Calculated properties

Within SCAN, Ta2Ti2MoP5 [P-6m2, #187] (remark: doubtful: it includes the strain energy of another functional's geometry) is found to have a formation energy of -0.94 eV/atom.
Within PBEsol+D3(BJ), BSeF [Amm2, #38] is found to have a formation energy of -1.14 eV/atom.
Ti2NiPd [P4mm, #99] was studied in HSE06, where its formation energy equals -0.43 eV/atom.
MgAu2S4 [I41/a, #88] was studied in PBEsol, where its formation energy equals -0.46 eV/atom.
Hf3CB2 [I4/mmm] was studied in r²SCAN, where its formation energy equals -0.68 eV/atom.
CGe2Si5 [Pmm2, #25] was studied in LDA, where its formation energy equals 0.23 eV/atom.
Within HSE06, ordered KBa0.5Sr0.5Sb [P-4m2, #115] is found to have a formation energy of -0.86 eV/atom.
Within SevenNet-0+D3(BJ) (machine-learned potential), BaO3 [Aea2] is found to have a formation energy of -1.48 eV/atom.